When Fr2USe4 (I4/mmm) is calculated with r²SCAN+rVV10, the heat of formation is -1.33 eV per atom.

We ran r2SCAN meta-GGA on CaNiAl<sub>3</sub> (Pnma, no. 62) and found that its real relative permittivity (n² − k²) at 633 nm is -0.93 and its ε<sub>2</sub> at 633 nm is 19.

When CaYCu<sub>4</sub> (Imm2, no. 44) is calculated with r2SCAN meta-GGA, the unscreened plasma frequency is 4.37 eV, the rms band velocity at the Fermi level is 4.97 ×10⁵ m/s, the ρ·λ is 13.8 ×10⁻¹⁶ Ω m², the smallest principal plasma frequency is 3.83 eV, the plasma frequency along the direction where it is highest is 5.23 eV and the ρ × λ (best axis) is 10.5 ×10⁻¹⁶ Ω m².

When CaLa<sub>2</sub>Bi<sub>3</sub> (Immm, no. 71) is calculated with r²SCAN+rVV10, the bulk elastic modulus is 46 GPa.